the reaction RuO(EtCp)* → Ru(EtCp)* + O* on Ru(10-15)
functional: harmonic transition-state theory on rev-vdW-DF2
remark: this method missed its lab check on barriers
lg(k_fwd/s⁻¹) at 200 °C: 7.3
lg(k_fwd/s⁻¹) at 300 °C: 8.4
lg(k_fwd/s⁻¹) at 400 °C: 9.1
log10 of the reverse reaction rate per site in s⁻¹ at unit coverages and 300 °C: 2.0

reaction Mo(C6H6)* → Mo(cyclo[CCHCHCHCHCH])* + H* on Si-terminated tetragonal MoSi2(112) precovered with 9.7 Si per nm², 1.24 nm² cell
functional: harmonic transition-state theory on rev-vdW-DF2
remark: this method missed its lab check on clean surfaces' barriers; the surface itself rearranges; the layer rearranges into a lower form than its reference; the layer has a lower arrangement that the search missed; the barrier may be far too high, as the path may not begin at the reactant's lowest pose; counts from the reactant's rearranged layer; the top may be too high, as its layer is in a higher form than the reactant's; the barrier may be too low, as DFT didn't follow the whole path
lg(k_fwd/s⁻¹) at 200 °C: -8.6
lg(k_fwd/s⁻¹) at 300 °C: -4.5
lg(k_fwd/s⁻¹) at 400 °C: -1.7
log10 of the reverse reaction rate per site in s⁻¹ at unit coverages and 300 °C: -3.4

reaction Mo(PhEt)2* → Mo(cyclo[C(CHCH3)CHCHCHCHCH])(PhEt)* + H* on Mo(110) precovered with 4.6 CN per nm², 1.75 nm² cell, PhEt: ethylbenzene
functional: harmonic transition-state theory on RPBE//rev-vdW-DF2
remark: the reactant is unbound in this method, so this means little
lg(k_fwd/s⁻¹) at 200 °C: 6.5
lg(k_fwd/s⁻¹) at 300 °C: 7.6
lg(k_fwd/s⁻¹) at 400 °C: 8.4

reaction IrF₆* + B* → IrF₅* + BF* on the Ir(111) surface
functional: harmonic transition-state theory on RPBE//rev-vdW-DF2
remark: the saddle is only one stage's, and another may be higher; DFT didn't follow the whole path
log10 of the site-normalized forward rate constant in s⁻¹ at unit coverages, 200 °C: 9.4
log10 of the site-normalized forward rate constant in s⁻¹ at unit coverages, 300 °C: 9.9
log10 of the site-normalized forward rate constant in s⁻¹ at unit coverages, 400 °C: 10.3
log10 of the reverse reaction rate per site in s⁻¹ at unit coverages and 300 °C: -12.6

reaction RhCp(CO)2* + O* → RhCp(CO)* + CO2* on Rh(111)
functional: harmonic transition-state theory on RPBE//rev-vdW-DF2
remark: a lower path, on which other bonds change too, may exist
log10 of the site-normalized forward rate constant in s⁻¹ at unit coverages, 200 °C: -2.5
log10 of the site-normalized forward rate constant in s⁻¹ at unit coverages, 300 °C: 0.2
log10 of the site-normalized forward rate constant in s⁻¹ at unit coverages, 400 °C: 2.1
log10 of the reverse reaction rate per site in s⁻¹ at unit coverages and 300 °C: 1.5

reaction Co(iPr-amd)2* → Co(iPr-amd)* + iPr-amd* on Al/Co-terminated CoAl(110), iPr-amd: N,N'-diisopropylacetamidinate
functional: harmonic transition-state theory on r²SCAN+rVV10//rev-vdW-DF2
remark: the same calculation in rev-vdW-DF2 missed its lab check on barriers; the energy of spin polarization is rev-vdW-DF2's; the program warned about an electronic state; the saddle has no imaginary mode on a rigid slab; may be off by tenths of an eV, from the treatment of spin; may be bound too weakly, as this method favours another spin; may be too high, as its change with spin is borrowed; DFT didn't follow the whole path; the slab's lower magnetic state isn't used
lg(k_fwd/s⁻¹) at 200 °C: 7.4
lg(k_fwd/s⁻¹) at 300 °C: 7.9
lg(k_fwd/s⁻¹) at 400 °C: 8.2
log10 of the reverse reaction rate per site in s⁻¹ at unit coverages and 300 °C: -3.9

surface reaction NH₃_ads → NH₂_ads + H_ads on IrAl(110), Al/Ir termination
functional: harmonic transition-state theory on optB88-vdW//rev-vdW-DF2
remark: the same calculation in rev-vdW-DF2 missed its lab check on barriers
lg(k_fwd/s⁻¹) at 200 °C: 4.1
lg(k_fwd/s⁻¹) at 300 °C: 5.6
lg(k_fwd/s⁻¹) at 400 °C: 6.6
log10 of the reverse reaction rate per site in s⁻¹ at unit coverages and 300 °C: 2.9
log10 γ at 300 °C, γ = reaction probability per gas-surface collision: -2.9

scission of surface-bound CH₂OH into surface-bound CH₂ and OH on Cu(111)
functional: harmonic transition-state theory on RPBE//rev-vdW-DF2
lg(k_fwd/s⁻¹) at 200 °C: 2.7
lg(k_fwd/s⁻¹) at 300 °C: 4.6
lg(k_fwd/s⁻¹) at 400 °C: 5.9
log10 of the reverse reaction rate per site in s⁻¹ at unit coverages and 300 °C: 4.4

the reaction SiClCH3* → SiCH3* + Cl* on Si-terminated MnP-type RhSi(011) (axes b < a < c)
functional: harmonic transition-state theory on rev-vdW-DF2
remark: this method missed its lab check on barriers
lg(k_fwd/s⁻¹) at 200 °C: 10.4
lg(k_fwd/s⁻¹) at 300 °C: 10.8
lg(k_fwd/s⁻¹) at 400 °C: 11.1
log10 of the reverse reaction rate per site in s⁻¹ at unit coverages and 300 °C: 10.1

reaction Ti(CH3NCH2)(N(CH3)2)Cl2* → Ti(N(CH3)2)Cl2* + CH3NCH2* on Si/Ti-terminated C54-TiSi2(131) (axes a < b < c)
functional: harmonic transition-state theory on r²SCAN+rVV10//rev-vdW-DF2
remark: the same calculation in rev-vdW-DF2 missed its lab check on barriers
lg(k_fwd/s⁻¹) at 200 °C: 9.8
lg(k_fwd/s⁻¹) at 300 °C: 10.3
lg(k_fwd/s⁻¹) at 400 °C: 10.7
log10 of the reverse reaction rate per site in s⁻¹ at unit coverages and 300 °C: 2.4

scission of surface-bound SiH₃OH into surface-bound SiH₃ and OH on W(110)
functional: harmonic transition-state theory on rev-vdW-DF2
remark: this method missed its lab check on barriers; it probably has a faster way to split
lg(k_fwd/s⁻¹) at 200 °C: 6.7
lg(k_fwd/s⁻¹) at 300 °C: 7.7
lg(k_fwd/s⁻¹) at 400 °C: 8.4
log10 of the reverse reaction rate per site in s⁻¹ at unit coverages and 300 °C: 6.7
log10 γ at 300 °C, γ = reaction probability per gas-surface collision: 0.0